Calculations on the (110) Ti4CO surface [#109] (7.4 Å slab) with PBEsol yield a DOS within ~0.2 eV of E_F of 1.254 states/eV per atom.
With r²SCAN, we obtain for a (10-10) film of Y3NiIn5 (about 13 Å thick (on the ordered crystal's own axes), with Cd for the outermost In) a DOS within ~0.2 eV of E_F of 0.570 states/eV per atom.
With HSE06, we obtain for the (101) surface of Hf5TiRh4 [P4/mmm] (9.6 Å film) a DOS within ~0.2 eV of E_F of 0.579 states/eV per atom.
With HSE06, we obtain for the (001) Co5Ga6 surface [#71] (6.0 Å slab) a DOS within ~0.2 eV of E_F of 0.396 states/eV per atom.
Calculations on the (100) Pd3Se2 surface [#63] (5.4 Å slab) with r2SCAN+SOC (remark: doubtful) yield a DOS within ~0.2 eV of E_F of 0.434 states/eV per atom.
Calculations on the (100) surface of HfAu5 [C2/m] (4.4 Å film) with r2SCAN+SOC yield a DOS within ~0.2 eV of E_F of 0.453 states/eV per atom.
Calculations on the (100) surface of WRu4Al3 [I4/mmm] (4.2 Å film) with HSE06 (remark: doubtful) yield a DOS within ~0.2 eV of E_F of 0.542 states/eV per atom.
With PBEsol, we obtain for a (110) thin film of Pd2AgSb (film thickness ~9 Å, plane indexed on the ordered lattice) (remark: doubtful) a DOS within ~0.2 eV of E_F of 0.501 states/eV per atom.